Simulation summary

With r2SCAN meta-GGA, we obtain for Ti4WCo5 [P4/mmm] a bulk resistivity times mean free path along the axis where the product is largest of 26.6 ×10⁻¹⁶ Ω m² and a transport spin polarization Pt of 26 %. Calculations on Ba2SrPt4Sb3 [No. 115] with r²SCAN+rVV10 yield a bulk resistivity times mean free path along the axis where the product is largest of 46.6 ×10⁻¹⁶ Ω m². Calculations on La5Ni2Pd5 [C2/m] with r2SCAN meta-GGA yield a bulk resistivity times mean free path along the axis where the product is largest of 26.1 ×10⁻¹⁶ Ω m². With r2SCAN meta-GGA, we obtain for Pd6AuSn2 [No. 12] a bulk resistivity times mean free path along the axis where the product is largest of 18.8 ×10⁻¹⁶ Ω m². Calculations on Ba2Pd4Ge3Bi [No. 115] with r2SCAN meta-GGA yield a bulk resistivity times mean free path along the axis where the product is largest of 44.3 ×10⁻¹⁶ Ω m². Calculations on Pr2AuP2O [C2/m] with r2SCAN meta-GGA yield a bulk resistivity times mean free path along the axis where the product is largest of 316 ×10⁻¹⁶ Ω m². With r2SCAN meta-GGA, we obtain for Sc8Co2Ru [No. 12] a bulk resistivity times mean free path along the axis where the product is largest of 32.6 ×10⁻¹⁶ Ω m². With r²SCAN+rVV10, we obtain for Y4AlAt5 [No. 12] a bulk resistivity times mean free path along the axis where the product is largest of 305 ×10⁻¹⁶ Ω m². Calculations on LaRu2B2 [Fddd] with r2SCAN meta-GGA yield a bulk resistivity times mean free path along the axis where the product is largest of 34.8 ×10⁻¹⁶ Ω m². With r2SCAN meta-GGA, we obtain for Ca2Au3 [No. 127] a bulk resistivity times mean free path along the axis where the product is largest of 20.6 ×10⁻¹⁶ Ω m². Calculations on UCuAsN [No. 129] with r2SCAN meta-GGA yield a bulk resistivity times mean free path along the axis where the product is largest of 53.2 ×10⁻¹⁶ Ω m² and a transport spin polarization Pt of 5 %. Calculations on Ti2Pd2InAl [P-6m2] with r2SCAN meta-GGA yield a bulk resistivity times mean free path along the axis where the product is largest of 26.4 ×10⁻¹⁶ Ω m². Calculations on Ca4Zn3Ga [No. 166] with r2SCAN meta-GGA yield a bulk resistivity times mean free path along the axis where the product is largest of 11.4 ×10⁻¹⁶ Ω m². With r2SCAN meta-GGA, we obtain for HfZrTiNi2Pd2As4 [No. 6] a bulk resistivity times mean free path along the axis where the product is largest of 263 ×10⁻¹⁶ Ω m². With r2SCAN meta-GGA, we obtain for NiPd8Ag2 [C2/m] a bulk resistivity times mean free path along the axis where the product is largest of 14.0 ×10⁻¹⁶ Ω m² and a transport spin polarization Pt of 48 %. With r2SCAN meta-GGA, we obtain for V4Pt5Au [No. 123] a bulk resistivity times mean free path along the axis where the product is largest of 25.9 ×10⁻¹⁶ Ω m². With r2SCAN meta-GGA, we obtain for TaNbWMo3 [No. 11] a bulk resistivity times mean free path along the axis where the product is largest of 10.5 ×10⁻¹⁶ Ω m². With r2SCAN meta-GGA, we obtain for Ca5Pd6Sn [No. 71] a bulk resistivity times mean free path along the axis where the product is largest of 27.4 ×10⁻¹⁶ Ω m². Calculations on Zr2TaAl [Pmmm] with r2SCAN meta-GGA yield a bulk resistivity times mean free path along the axis where the product is largest of 25.6 ×10⁻¹⁶ Ω m². With r2SCAN meta-GGA, we obtain for Hg5Tl2Te [No. 8] a bulk resistivity times mean free path along the axis where the product is largest of 260 ×10⁻¹⁶ Ω m². Calculations on TaFeNi2 [No. 123] with r2SCAN meta-GGA yield a bulk resistivity times mean free path along the axis where the product is largest of 17.4 ×10⁻¹⁶ Ω m² and a transport spin polarization Pt of -50 %. Calculations on Pd3CrO6 [No. 65] with r2SCAN meta-GGA yield a bulk resistivity times mean free path along the axis where the product is largest of 701 ×10⁻¹⁶ Ω m². Calculations on Mg2HfZrRh4 [P4/mmm] with r2SCAN meta-GGA yield a bulk resistivity times mean free path along the axis where the product is largest of 28.7 ×10⁻¹⁶ Ω m². Calculations on AgAu3Zn8 [Fmmm] with r2SCAN meta-GGA yield a bulk resistivity times mean free path along the axis where the product is largest of 11.8 ×10⁻¹⁶ Ω m². Calculations on VFeCo2 [R-3m] with r2SCAN meta-GGA yield a bulk resistivity times mean free path along the axis where the product is largest of 15.6 ×10⁻¹⁶ Ω m² and a transport spin polarization Pt of 6 %. Calculations on FeCo3Pt [No. 11] with r2SCAN meta-GGA yield a bulk resistivity times mean free path along the axis where the product is largest of 13.0 ×10⁻¹⁶ Ω m² and a transport spin polarization Pt of 66 %. With r2SCAN meta-GGA, we obtain for BaIn4Sn3 [No. 123] a bulk resistivity times mean free path along the axis where the product is largest of 101 ×10⁻¹⁶ Ω m². Calculations on LaMgIn5 [P4/mmm] with r2SCAN meta-GGA yield a bulk resistivity times mean free path along the axis where the product is largest of 19.4 ×10⁻¹⁶ Ω m². With r2SCAN meta-GGA, we obtain for GaHf6N3 [No. 11] a bulk resistivity times mean free path along the axis where the product is largest of 52.2 ×10⁻¹⁶ Ω m². Calculations on Y3InTe2 [No. 71] with r²SCAN+rVV10 yield a bulk resistivity times mean free path along the axis where the product is largest of 61.2 ×10⁻¹⁶ Ω m². With r2SCAN meta-GGA, we obtain for SrTi2Pt2 [I4/mmm] a bulk resistivity times mean free path along the axis where the product is largest of 23.3 ×10⁻¹⁶ Ω m². With r2SCAN meta-GGA, we obtain for Sc3RuPd2Ga3 [No. 189] a bulk resistivity times mean free path along the axis where the product is largest of 25.5 ×10⁻¹⁶ Ω m².